First-principles data

According to r2SCAN meta-GGA, Pb3CdSnTe5 [R3m, #160] (remark: doubtful) has an orientationally averaged electronic relative permittivity ε_r,∞ of 24.64 and a mean long-wavelength refractive index of 4.964.
According to DFT (PBEsol), CdSnGeZnSe4 [Pm] (remark: doubtful) has an orientationally averaged electronic relative permittivity ε_r,∞ of 13.01 and a mean long-wavelength refractive index of 3.607.
At the DFT (PBEsol) level, KHClI [Pm] shows an orientationally averaged electronic relative permittivity ε_r,∞ of 2.589 and a mean long-wavelength refractive index of 1.609.
According to r2SCAN meta-GGA, BeMgCd2TeSe3 [Cm, #8] has an orientationally averaged electronic relative permittivity ε_r,∞ of 6.008 and a mean long-wavelength refractive index of 2.451.
According to DFT (PBEsol), Ga5PAs4 [I-4] (remark: doubtful) has an orientationally averaged electronic relative permittivity ε_r,∞ of 13.20 and a mean long-wavelength refractive index of 3.633.
According to r2SCAN meta-GGA, SrPdCl6 [R-3m, #166] (remark: doubtful) has an orientationally averaged electronic relative permittivity ε_r,∞ of 5.129 and a mean long-wavelength refractive index of 2.265.
According to r2SCAN+D3(BJ), SiMoO5 [C2/c, #15] has an orientationally averaged electronic relative permittivity ε_r,∞ of 5.359 and a mean long-wavelength refractive index of 2.315.
According to DFT (PBEsol), Tl2BaSn2Te4 [C2/m, #12] (uniaxial strain ε = +1.5% along [010]) (remark: doubtful) has an orientationally averaged electronic relative permittivity ε_r,∞ of 17.89 and a mean long-wavelength refractive index of 4.230.
At the DFT (PBEsol) level, Cs2Na2Mg4As3P [I4mm] (at 2 GPa) (remark: doubtful) shows an orientationally averaged electronic relative permittivity ε_r,∞ of 7.502 and a mean long-wavelength refractive index of 2.739.
According to DFT (PBEsol), Sr2ZnO2Br2 [C2/m] has an orientationally averaged electronic relative permittivity ε_r,∞ of 3.885 and a mean long-wavelength refractive index of 1.971.
At the DFT (PBEsol) level, TaNb5N10 [Cm] (remark: doubtful) shows an orientationally averaged electronic relative permittivity ε_r,∞ of 13.07 and a mean long-wavelength refractive index of 3.615.
At the DFT (PBEsol) level, MgCdZnTe3 [R3m, #160] (remark: doubtful) shows an orientationally averaged electronic relative permittivity ε_r,∞ of 7.686 and a mean long-wavelength refractive index of 2.772.